Simulation summary

A Zn atom (bonded to 4 O; 2.58 Å from the defect) at interstitial H (charge -1; as a hydroxyl; nearest metals Zn at 2.5 Å, Zn at 2.6 Å, Zn at 2.6 Å, Ga at 2.7 Å and In at 2.7 Å) in amorphous oxide with a metal composition of In:Ga:Zn = 2:1:3 was studied in r2SCAN (remark: not checked against measurements; a learned potential made the glass; it may ionize in a larger cell; metals trap two of the electrons, and in HSE06 such forms are almost never as stable as charge +1; without the cell's charged background, about 0.2 eV higher per unit of positive charge; with the core hole its sign may differ), where its initial-state chemical shift of the Zn 1s binding energy from its mean in the defect-free film equals 0.16 eV and its initial-state Zn 1s core-level shift (CLS) from the same atom's binding energy in the pristine structure equals 0.07 eV. A Zn atom (bonded to 4 O and 1 H; to 5 O without the defect; 1.73 Å from the defect) at interstitial H (charge -1; as H on metal; nearest metals Zn at 1.7 Å, Zn at 1.7 Å, Ga at 2.6 Å, Ga at 3.0 Å and Zn at 3.4 Å) in amorphous GaZnO_x (Ga/Zn = 1/1) was studied in r2SCAN (remark: not checked against measurements; a learned potential made the glass; the structure isn't a minimum in HSE06; usually not the lowest form at this charge; without the cell's charged background, about 0.2 eV higher per unit of positive charge; with the core hole its sign may differ), where its initial-state chemical shift of the Zn 1s binding energy from its mean in the defect-free film equals 0.70 eV and its initial-state Zn 1s core-level shift (CLS) from the same atom's binding energy in the pristine structure equals 0.55 eV.